Compound & Symmetry & System & Theory & Remark & Result \\
\hline
monoclinic ordered Ba$_{0.5}$Sr$_{0.5}$TiO$_3$ & Cm & [100], [010] shear strain component = +1.5% & DFT-r2SCAN & doubtful & harmonic mean of the directional hole effective masses 1.241 m_0 \\
trigonal ordered Ge$_{0.125}$Si$_{0.875}$C & P3m1 & uniaxial strain ε = -1.5% along [0001] & DFT-r2SCAN & - & harmonic mean of the directional hole effective masses 0.631 m_0 \\
rhombohedral AsI$_3$ & R$\bar{3}$ & at 4 GPa & r2SCAN+D3(BJ) & doubtful & harmonic mean of the directional hole effective masses 0.629 m_0 \\
rhombohedral MgNa$_2$C$_2$O$_6$ & R$\bar{3}$ & - & DFT-PBEsol & doubtful & harmonic mean of the directional hole effective masses 6.838 m_0 \\
CaF2 & Fm-3m & -1% biaxial strain in the (111) plane & DFT-r2SCAN & - & harmonic mean of the directional hole effective masses 1.968 m_0; strain energy per atom 1.175 meV/atom; mean in-plane stress (negative in compression) -1.425 GPa \\
ScGa2Y3N6 & Cm & - & DFT-PBEsol & - & harmonic mean of the directional hole effective masses 1.105 m_0 \\
rhombohedral Mg$_3$S$_2$Se & R3 & - & DFT-r2SCAN & - & harmonic mean of the directional hole effective masses 0.755 m_0 \\
BaCa2Sn3O9 & P4/mmm & - & DFT-PBE & - & harmonic mean of the directional hole effective masses 1.500 m_0 \\